## hydroxylated monoclinic HfO2(-111) with 2.3 terminal OH and 2.3 bridging OH per nm², after 4.6 exchanges per nm² of OH for Cl, one impact of a neutral 25 eV Ar atom, normal incidence, impact parameter 0.71 Å to Cl (1.5 Å above the top) and 0.86 Å to Hf (0.8 Å below the top), slab at 0 K
r²SCAN+rVV10 on r²SCAN geometries results
remark: not checked against measurements; an atom too slow to escape was removed all the same; one trajectory, not a mean
net energy change of the relaxed slab plus any departed species at rest, relative to the pristine slab and the free projectile: 5.36 eV

## cubic diamond (C), complex of a substitutional As impurity and the vacancy, total magnetic moment 2 μB for q = +1 and 1 μB for q = 0
DD-r²SCAN results
remark: such values missed their lab check
0 K emission peak width (FWHM) for capture of a VBM hole by the 0 charge state: 0.23 eV

## Li-substituted ZnTe (F-43m, Zn-site dopant fraction 6.25%, dopant concentration 1.1×10²¹ cm⁻³), non-SOC calculation, ordered array of charge-neutral dopants, undoped r2SCAN+rVV10 cell parameters
LAK on r²SCAN geometries results
remark: not checked against measurements
M_rms·V_cell for dopant scattering of holes (q = 0.73 Å⁻¹, states 0.23 eV from Ev): 35 eV Å³

## pristine (100) facet of MgO, one impact of a neutral 25 eV Ar atom, incident along the normal, aimed at a point 0.1 Å from the middle of the widest gap between the top atoms, on a line that passes 1.40 Å from O at the top and 1.45 Å from Mg at the top, slab at 0 K, depths below the host's highest atom, negative above it
r²SCAN molecular dynamics results
remark: the total energy wasn't well conserved; one trajectory, not a mean
kinetic energy (KE) of the substrate atoms at a simulation time of 37.1 fs: 10.73 eV
kinetic energy (KE) of the substrate atoms at a simulation time of 80 fs: 4.79 eV
kinetic energy (KE) of the substrate atoms at a simulation time of 129.6 fs: 7.64 eV
kinetic energy (KE) of the substrate atoms at a simulation time of 149.4 fs: 6.34 eV
kinetic energy (KE) of the substrate atoms at a simulation time of 158.6 fs: 5.97 eV
kinetic energy (KE) of the substrate atoms at a simulation time of 176.8 fs: 7.10 eV

## gaseous CuBr2, name: copper dibromide
CCSD(T)//ωB97X-D3(BJ) results
electron affinity E(optimized neutral) − E(optimized anion): 4.40 eV

## substitutionally Ge-doped Σ5 (310)[001] symmetric tilt GB in fcc Cu, boundary decorated with one Ge atom per 0.20 nm², elongated along its normal at 0 K with the cross-section held fixed, bicrystal cell of 40 sites, smallest width 3.6 Å, interboundary distance 12 Å
PBEsol results
remark: not checked against measurements
ideal tensile strength change vs. pristine GB: -20.5 %

## amorphous 1:4:1 indium-gallium-zinc oxide, Zn atom (bonded to 4 O; 2.72 Å from the defect) at interstitial H (charge -1; as H on metal; nearest metals Ga at 1.7 Å, Ga at 1.8 Å, Ga at 2.6 Å, Zn at 2.7 Å and In at 3.1 Å)
r2SCAN results
remark: such values missed their lab check; a learned potential made the glass; usually not the lowest form at this charge; the sign means little, as η is near 1
⁶⁷Zn C_Q: 25.0 MHz
asymmetry parameter of the nuclear quadrupole interaction: 0.94

## association complex formed by HfH3Cl and BH3 in the gas phase before they exchange ligands to yield HfH4 and BH2Cl, singlet spin state
ωB97M-V//ωB97X-D3(BJ) results
remark: not checked against measurements
relative enthalpy at 298 K (vs. separated reactants): -233.7 kJ/mol

## zinc-blende AlP (space group F-43m, cubic), B in an interstitial position, charge state +1, free-carrier scattering neglected, defect concentration 1 × 10²⁰ cm⁻³
HSE06 (partly with r²SCAN force constants) + T-matrix and Boltzmann transport results
remark: the same calculation in r2SCAN missed its lab check on dopants that give free carriers; the defect's scattering is probably a little low; from a small supercell, whose images affect the defect strongly
phonon thermal conductivity at 300 K with mean free paths limited to 20 nm by boundary scattering: 10.5 W/m-K
phonon thermal conductivity at 300 K with mean free paths limited to 100 nm by boundary scattering: 20.2 W/m-K
phonon thermal conductivity at 300 K with mean free paths limited to 1000 nm by boundary scattering: 32.4 W/m-K

## lone Al adatom at a square-microfaceted A step on Ti(0001)
transition-state theory on RPBE with PBEsol's prefactor results
remark: the same calculation in r2SCAN+rVV10 missed its lab check on barriers
terrace hopping rate per path at 25 °C: 1.4e+10 s⁻¹
terrace hopping rate per path at 100 °C: 4.4e+10 s⁻¹
terrace hopping rate per path at 250 °C: 1.6e+11 s⁻¹

## Pt_6/ML-MoSe2 (ML = monolayer), lowest-energy isomer identified, without surface reaction
r²SCAN+rVV10 results
remark: this method missed its lab check
binding energy per atom relative to isolated adatoms (positive = bound): 1.09 eV
ΔE for detaching one adatom to infinite separation on the surface: 1.73 eV
ΔE per atom relative to bulk metal: 2.05 eV
binding energy per atom relative to free atoms (positive = bound): 4.06 eV
energy cost of dividing into two surface-bound clusters with 4 and 2 atoms: 2.66 eV
energy cost of dividing into two surface-bound clusters with 3 and 3 atoms: 3.14 eV

## ScF3(100) (5-fold-coordinated site), ligand transfer F* + SOCl2 → Cl* + SOFCl, which hands Cl to a top Sc atom (originally bonded to 5 F), periodic surface cell, 1.62 nm² in area
r²SCAN+rVV10 results
remark: this method missed its lab check on barriers; a lower path may exist
reaction barrier with respect to the adsorbed reactant: 0.82 eV
ETS relative to the separated reactants: -0.35 eV
energy barrier of the back reaction from the adsorbed products: 0.45 eV
overall activation energy with desorption included, taken as the largest climb from any state to a later one: 1.16 eV

## an extra Co atom in amorphous GeSe, mean over cells' lowest sites
PBEsol on r²SCAN geometries results
remark: not checked against measurements; a learned potential made the glass; charge or spin leaves the guest in some cells; an electronic state is unsure
acceptor ionization energy (0/1-): 0.62 eV

## the aqueous cleavage of the Ge-O bond of Ge(OH)3-OGe(OH)3 (a cluster model of GeO2) by H3PO4, 2 further explicit waters, etchant at 1 mol/L, associative path
ωB97M-V/SMD//B3LYP-D4 results
remark: this method missed its lab check
G(reactant complex) − G(separated reactants) at 25 °C: 2.4 kJ/mol
free energy of the Ge–O bond-forming transition state TS1 relative to the isolated reactants at 25 °C: 22.1 kJ/mol
free energy of intermediate 1 (adduct) at 25 °C with respect to the separated reactants: 15.3 kJ/mol
Gibbs free energy of the second transition state (H transfer) relative to the separated reactants at 25 °C: 35.0 kJ/mol
G_rel of intermediate 2 (adduct, 25 °C, reference: reactants at infinite separation): 20.6 kJ/mol
Gibbs free energy of TS3 (Ge-O bond cleavage) relative to the separated reactants at 25 °C: 24.4 kJ/mol

## H-passivated Si(111), reaction SnCl2(g) + H* → SnHCl2* (insertion in a surface bond) at a surface Si atom, simulation box cross-sectional area: 1.15 nm2
r²SCAN+rVV10 results
remark: its k-points omit Γ, so the gap may be too wide
E_HOMO − E_vac of the slab before the reaction step: -5.00 eV
position of the initial slab's lowest empty electronic state relative to E_vac: -3.74 eV

## the aqueous cleavage of the Zr-O bond of Zr(OH)3-OZr(OH)3 (a cluster model of ZrO2) by acetic acid, 3 further explicit waters, etchant at 1 mol/L, a path on which the metal first binds the new group
ωB97M-V/SMD//B3LYP-D4 results
remark: this method missed its lab check; includes the metal's uptake of water; the metal may hold too few waters; forms with a further bridge, which can be much lower, were left out
electronic energy of the post-reaction complex with respect to the separated reactants: -144.8 kJ/mol

## the aqueous cleavage of the Al-N bond of Al(NH2)2(NH3)-NHAl(NH2)2(NH3) (a cluster model of AlN) by HF2⁻, 3 further explicit waters, etchant at 1 mol/L, a path on which the metal first binds the new group
PBE0-D3(BJ)/SMD//B3LYP-D4 results
remark: this method missed its lab check; the change with temperature is unreliable; the metal has fewer neighbors than in many solids, so may react far more easily than its film; the metal may hold too few waters; ωB97M-V's barriers on metals are below measured ones; forms with a further bridge, which can be much lower, were left out
log₁₀(k_TST/s⁻¹) per bond (80 °C, [etchant] = 1 M): 5.9

## an extra W atom in amorphous Al3O3N, charge +2, Fermi level at mid-gap, mean over cells' lowest sites
r2SCAN results
remark: not checked against measurements; a learned potential made the glass; the glass settled further in some cells
dissolution energy relative to bulk W: 4.99 eV
insertion energy relative to an isolated W atom: -2.94 eV

## bare In0.5Ga0.5As(110), surface Ga atom (bonded to 3 As, and to O of the adsorbate; 0.6 Å below the adsorbate-free surface's top heavy atom) beside intact adsorbed RuO4, coverage 0.69 per nm²
HSE06 ΔSCF on r²SCAN+rVV10 geometries results
remark: its lab check passed, but had no case like this; the alloy is an ordered stand-in; a bond of the surface opens
Ga 2p3/2 BE shift from the substrate signal: -0.05 eV

## HfZrO4 (space group Cmmm), Pd on Zr's site
DD-RSH-CAM results
d_min(Pd–O), q = -3: 2.23 angstrom
off-center displacement of Pd (charge state -3): 0.00 angstrom
d_min(Pd–O), q = -4: 2.01 angstrom
off-center displacement of Pd (charge state -4): 1.24 angstrom

## H at an interstitial site in amorphous Ga-Sn-Zn oxide (Ga:Sn:Zn = 1:2:4 at. ratio), averaged over sites
HSE06 + transition-state theory with r²SCAN prefactors results
remark: a learned potential made the glass; not checked against measurements; a larger cell would probably lower r2SCAN's barrier at some sites
log10 of the rate in Hz at 100 °C for the lowest-barrier hop that takes H off a metal and into a hydroxyl, charge -1: 2.6
log10 of the rate in Hz at 250 °C for the lowest-barrier hop that takes H off a metal and into a hydroxyl, charge -1: 5.7
log10 of the rate in Hz at 400 °C for the lowest-barrier hop that takes H off a metal and into a hydroxyl, charge -1: 7.5

## Nb on Hf's site in a stack of amorphous HfO2 and amorphous SiO2 between TiN(001) electrodes with 1.7 more O per nm², 2.6 Å from the electrode's outer plane at interface 1 (with the amorphous HfO2), at a site bonded to 1 N + 6 O, 8.6×10¹³ per cm²
LAK results
remark: one site in one model; only its sign was checked against measurements
change in n-type Schottky barrier height, ΔSBH_n (positive with rising EWF): 0.01 eV

## SiH3I adsorbed on Si-terminated Mo5Si3(110)
r²SCAN+rVV10//rev-vdW-DF2 results
remark: the same calculation in rev-vdW-DF2 missed its lab check; some starts fell apart, so it may be short-lived
surface binding energy of the adsorbate, Eb (negative if bound): -1.54 eV
formation energy (gas-phase references: SiH4, HI, H2): -2.23 eV

## wurtzite GaN (space group P63mc), Sc on Ga's site next to interstitial N, charge 0, spin 1/2, about C1 symmetry, nucleus: Sc with 5 N at 2.01 to 2.16 Å, part of the defect, 2.01 Å from the atom with the most spin
HSE06 results
remark: transition-metal guests' couplings missed their lab check
A(⁴⁵Sc) principal value of smallest magnitude: -5.91 MHz
eigenvalue of the hyperfine matrix A(⁴⁵Sc) with the middle absolute value: -12.7 MHz
scandium-45 principal hyperfine parameter of greatest magnitude: -15.9 MHz
core-polarization contribution to the ⁴⁵Sc isotropic hyperfine coupling constant: 1.43 MHz